First-principles data

Q: What does PBE+D3(BJ) give for SbAsSSeI$_{2}$ in Pm, No. 6 (1 + 1 superlattice)?
A: The mean atomic volume is 28.6 Å³/atom.

Task: estimate the LDA (VWN) result for a sheet of TiS2 (two layers, parallel, S over Ti) (remark: doubtful).
Answer: density of electronic states g(E) within roughly 0.2 eV on either side of the Fermi level 0.167 states/eV per atom

Task: estimate the PET-MAD-S 1.6 (machine-learned potential) result for AgGaTe2 in P3m1.
Answer: E$_{form}$ -0.25 eV/atom
Experiment gives AgGaTe2 (I-42d) a formation enthalpy of -119.6 kJ/mol (298 K, EMF).

Q: What does PBE+D3(BJ) give for a freestanding sheet of In$_{2}$SeS (two layers, turned 180°, S over Se)?
A: The length of lattice vector a is 3.940 Å, the average nearest-neighbour interatomic distance is 2.596 Å, the separation of the outermost nuclei along the surface normal is 14.22 Å and the centre-to-centre interlayer spacing is 8.932 Å.

Task: estimate the HSE06 result for ZnCdAsI in R3m, No. 160.
Answer: calculated bandgap energy 0.52 eV

Q: What does PBE give for Ti$_{4}$Si$_{2}$PbGe in Pmmm, No. 47 (2 + 2 superlattice) (remark: doubtful: the cells may differ in a second way, such as a distortion that only some of them made, so their differences needn't come from the stated change)?
A: The density of electronic states g(E) within roughly 0.4 eV on either side of the Fermi level is 0.767 states/eV per atom.

Task: estimate the AM05 result for GaInYScN$_{4}$ in R3m, No. 160 (1 + 1 superlattice).
Answer: CBM effective mass 0.34 m_e

Task: estimate the PET-OMAD-S (machine-learned potential) result for CdPbSeTe in R3m, No. 160.
Answer: mean atomic volume 27.5 Å³/atom

Task: estimate the SCAN result for Ti$_{4}$Al$_{2}$BiSb in Pmm2 ((2,2) superlattice) (remark: doubtful: it includes the strain energy of another functional's geometry).
Answer: E$_{form}$ -0.27 eV/atom

Q: What does rev-vdW-DF2 give for a freestanding sheet of CdSiSeTe$_{2}$ (two layers, turned 180°, Te over Se) (remark: doubtful)?
A: The density of electronic states g(E) within roughly 0.2 eV on either side of the Fermi level is 0.389 states/eV per atom.

Task: estimate the AM05 result for LiAgF in P2/m (1 + 1 superlattice).
Answer: E$_{form}$ -1.50 eV/atom

Task: estimate the GLLB-SC result for SnSiC$_{2}$ in P6$_{3}$mc, No. 186.
Answer: CBM effective mass 0.33 m_e

Q: What does SevenNet-l3i5 (machine-learned potential) give for Co$_{2}$Ir$_{2}$PtRu in Pm, No. 6 (2 + 2 superlattice)?
A: The E$_{form}$ is 0.03 eV/atom.

Task: estimate the r2SCAN result for TiZrSiGe in Pm, No. 6.
Answer: average bond length from Zr to its 6 closest atoms 2.763 Å

Task: estimate the PBE+D3(BJ) result for SnTaS$_{4}$ in P2/m, No. 10.
Answer: mean atomic volume 21.3 Å³/atom

Q: What does PBE give for InTlMg$_{2}$H$_{6}$ in P4/mmm, No. 123 (1 + 1 superlattice)?
A: The E$_{form}$ is 0.10 eV/atom.

Q: What does PBE+D3(BJ) give for a freestanding sheet of BiAsSe$_{2}$Te (two layers, parallel, Te over Bi)?
A: The length of lattice vector a is 4.021 Å, the average nearest-neighbour interatomic distance is 2.833 Å, the separation of the outermost nuclei along the surface normal is 16.64 Å and the centre-to-centre interlayer spacing is 9.789 Å.

Task: estimate the rev-vdW-DF2 result for a freestanding sheet of BiSnSbS$_{4}$ (two layers, parallel, S over S) (remark: doubtful).
Answer: CBM depth below vacuum 5.33 eV

Q: What does PBE give for Ni$_{2}$Co$_{2}$RuFe in Pc, No. 7 (2 + 2 superlattice)?
A: The density of electronic states g(E) within roughly 0.4 eV on either side of the Fermi level is 1.406 states/eV per atom, the spin polarization near the Fermi level is -27.70 % and the maximum site-projected spin moment is 2.379 μB.

Q: What does LDA+SOC give for Mo$_{4}$NbTaTi$_{2}$ in P2$_{1}$/m, No. 11 (2 + 2 superlattice) (remark: doubtful: it includes the strain energy of another functional's geometry)?
A: The E$_{form}$ is -0.06 eV/atom.

Task: estimate the optB88-vdW result for ZnMgHg$_{2}$S$_{4}$ in P3m1, No. 156 (1 + 1 superlattice) (remark: doubtful: it includes the strain energy of another functional's geometry).
Answer: E$_{form}$ -0.70 eV/atom

Q: What does PBEsol give for TiTaMo in Imma?
A: The E$_{form}$ is -0.06 eV/atom.

Task: estimate the PBEsol result for Sc$_{2}$PBi in R$\bar{3}$m, No. 166.
Answer: E$_{form}$ -1.12 eV/atom

Task: estimate the PBE result for Sc4AlGaN6 in P4/nmm (2 + 2 superlattice) (remark: doubtful: it includes the strain energy of another functional's geometry).
Answer: E$_{form}$ -1.42 eV/atom